{"compound": "Sc2Ge2Se2S3", "space_group": "P3m1, #156", "system": "-0.5% biaxial strain in the (0001) plane", "method": "LDA", "volume [Å³/atom]": 20}
{"compound": "tantalum(V) oxide", "space_group": "Pmm2, #25", "system": "-3.6% uniaxial strain along [010]", "method": "GGA-PBEsol", "mean electron effective mass [m_e]": 0.61}
{"compound": "molybdenum sulfide selenide", "space_group": "P-3m1, #164", "system": "-1.6% biaxial strain in the (0001) plane", "method": "rev-vdW-DF2", "remark": "doubtful", "hole mass (harmonic mean over directions) [m_e]": 1.153}
{"compound": "LiCd2Ge", "space_group": "F-43m, #216", "method": "GGA-PBEsol", "density of states within about 0.2 eV of the Fermi level [states/eV per atom]": 0.414, "mean Fermi velocity [10⁵ m/s]": 9.093}
{"compound": "Co9Zn2In", "space_group": "I4mm", "method": "GGA-PBE", "lattice constant a [Å]": 3.675, "lattice constant c [Å]": 21.46}
{"compound": "TiSn3S8", "space_group": "Pm", "system": "-0.8% biaxial strain in the (001) plane", "method": "PBE+D3(BJ)", "energy relative to the unstrained cell [meV/atom]": 1.345, "mean in-plane stress, positive in tension [GPa]": -1.220}
{"compound": "Zr3Si3N8", "space_group": "C2, #5", "method": "MACE-MPA-0 (machine-learned potential)", "lowest optical phonon at the zone centre (negative if imaginary) [cm⁻¹]": 98.40}
{"compound": "3C-silicon carbide", "method": "MACE-MPA-0 (machine-learned potential)", "remark": "doubtful: it includes the strain energy of another functional's geometry", "formation energy [eV/atom]": -0.3, "experiment": "formation enthalpy -66.9 kJ/mol, or -0.347 eV/atom (cubic, 298 K)"}
{"compound": "Al3Ga2InP6", "space_group": "Pm, #6", "method": "GGA-PBE", "remark": "doubtful", "mean electron effective mass [m_e]": 0.41}
{"compound": "TiLa4CAs4", "space_group": "P-6m2, #187", "system": "at 4 GPa", "method": "GGA-PBEsol", "computed band gap [eV]": 0.0}
{"compound": "Ti2WTa4C7", "space_group": "Cm, #8", "system": "-1.6% biaxial strain in the (001) plane", "method": "GGA-PBE", "energy relative to the unstrained cell [meV/atom]": 11.35, "mean in-plane stress, positive in tension [GPa]": -10.59}
{"compound": "zinc blende gallium(III) arsenide", "system": "+4.5% shear strain between [110] and [001]", "method": "MACE-MPA-0 (machine-learned potential)", "energy relative to the unstrained cell [meV/atom]": 6.829, "shear stress [GPa]": 2.053}